r²SCAN gives Au4InBi (Cmcm) an absorptive part of the interband relative permittivity at 0.5 eV of 143, an absorptive part of the interband relative permittivity at 0.75 eV of 91, an absorptive part of the interband relative permittivity at 1 eV of 62, an absorptive part of the interband relative permittivity at 1.25 eV of 43, an absorptive part of the interband relative permittivity at 1.5 eV of 29 and an absorptive part of the interband relative permittivity at 2 eV of 21.
r²SCAN gives trigonal Pd₃NiTl₂Se₆ (P-3m1, No. 164) an E(VB) − E(VB−1) of 0.51 eV.